Calculated properties

Calculations on non-crystalline aluminum yttrium oxide (Y/(Al+Y) = 0.26) with r2SCAN with HSE06's shift (remark: a learned potential made the glass) yield a theoretical Tauc gap of 5.81 eV and a refractive index at 633 nm of 1.773.
Calculations on non-crystalline C:H (41 at.% H, 2.539 g/cc) with r2SCAN+rVV10 (remark: a learned potential made the glass) yield a Young's modulus of 414 GPa, a mean coordination of 3.78, a mean bond length of 1.496 Å, a formation energy of 0.289 eV/atom and a pressure of 33 GPa.